DFT results

| Compound | Space group | System | experiment | Functional | Remark | Conduction-band effective mass [m₀] |
|---|---|---|---|---|---|---|
| Lu2GaInO6 | P-6m2, #187 | - | - | DFT-LDA | - | 0.34 |
| orthorhombic magnesium germanium nitride | - | -1% (001) biaxial strain | - | r2SCAN+rVV10 | - | 0.27 |
| titanium(IV) chloride | P2/c, #13 | in the HfCl4 lattice | - | optB88-vdW | doubtful | 5.09 |
| Mg2SSe | P4/mmm, #123 | +1.5% [110] uniaxial strain | - | DFT (PBE) | doubtful | 0.31 |
| spinel CdY2Se4 | Fd-3m | +2.25% shear strain between [110] and [001] | - | r2SCAN meta-GGA | - | 0.20 |
| PbCd3Te4 | R3m | - | - | optB88-vdW | - | 0.16 |
| LaPbAlTiO6 | P42/mmc | -3% biaxial strain in the (001) plane | - | r2SCAN meta-GGA | doubtful | 1.38 |
| Na4Br3Cl | Pm-3m | - | - | rev-vdW-DF2 | - | 0.33 |
| Ga4Se3S | P3m1 | -1% biaxial strain in the (0001) plane | - | PBE+D3(BJ) | - | 0.14 |
| Hf2ZrSiO8 | P-4m2, #115 | - | - | DFT (PBE) | - | 0.41 |
| 3C-SiC | F-43m | +1.5% biaxial strain in the (001) plane, other dimensions held | unstrained SiC (zincblende, F-43m): electron mass 0.31 m_e | PBEsol+D3 | - | 0.30 |
| Ba4Cu2P3Cl3 | C2/m, #12 | - | - | DFT (PBEsol) | - | 0.42 |
| Zn2SSe | P3m1 | +1% biaxial strain in the (0001) plane | - | PBE+U | - | 0.15 |
| KBr | Fm-3m | on the lattice of KCl | unstrained KBr (rock salt, Fm-3m): electron mass 0.71 m_e (polaron mass) | SCAN | - | 0.36 |
| Ga2LuAlO6 | R3, #146 | - | - | r2SCAN meta-GGA | - | 0.32 |
| HfZrSe4 | - | sheet, ε = +3% along the shortest lattice translation, zero transverse strain | - | DFT (PBEsol) | - | 0.31 |
| Ga2PAs | P3m1 | +4.5% biaxial strain in the (0001) plane, other dimensions held | - | GLLB-SC | - | 0.05 |
| Cd2Zn2S3Se | P3m1, #156 | - | - | SCAN | - | 0.15 |
| Ga5PAs4 | R3m, #160 | - | - | r2SCAN meta-GGA | - | 0.07 |
| InGaAlP3 | P3m1, #156 | - | - | RPBE+SOC | - | 0.12 |
| Ga2AlN3 | P3m1, #156 | at 4 GPa | - | DFT (PBEsol) | - | 0.23 |
| CSi2O6 | C2, #5 | - | - | rVV10 | - | 0.51 |
| K2NaAsCl6 | Fm-3m, #225 | at 1 GPa | - | r2SCAN meta-GGA | - | 0.55 |
| Cd2Zn3S5 | R3m, #160 | (0001) in-plane biaxial strain of +3.6%, no out-of-plane cell relaxation | - | DFT (PBEsol) | - | 0.13 |